Simulation summary

Task: estimate the HSE06 result for Ba2S3 [I41md].
Answer: valence-band Nv*K* at the HSE06 level 5.8, minimum effective mass of holes over all directions at the HSE06 level 0.86 m_e, largest eigenvalue of the HSE06 hole effective mass tensor 28.91 m_e, minimum same-k energy spacing between the topmost valence band and the next near the valence band maximum in HSE06 0.32 eV, assured Nv*K* for holes (HSE06) 5.8 and assured valence-band density of states effective mass at the HSE06 level 4.12 m_e

Q: What does HSE06 give for As3Ca3Ga [Pnma]?
A: The valence-band Nv*K* at the HSE06 level is 0.9, the minimum effective mass of holes over all directions at the HSE06 level is 0.23 m_e, the largest eigenvalue of the HSE06 hole effective mass tensor is 0.88 m_e, the minimum same-k energy spacing between the topmost valence band and the next near the valence band maximum in HSE06 is 0.13 eV, the assured Nv*K* for holes (HSE06) is 0.9 and the assured valence-band density of states effective mass at the HSE06 level is 0.38 m_e.

Q: What does HSE06 give for TlIn2GaSe4 [I222]?
A: The valence-band Nv*K* at the HSE06 level is 1.7, the minimum effective mass of holes over all directions at the HSE06 level is 0.35 m_e, the largest eigenvalue of the HSE06 hole effective mass tensor is 3.37 m_e, the minimum same-k energy spacing between the topmost valence band and the next near the valence band maximum in HSE06 is 1.18 eV, the assured Nv*K* for holes (HSE06) is 1.7 and the assured valence-band density of states effective mass at the HSE06 level is 0.72 m_e.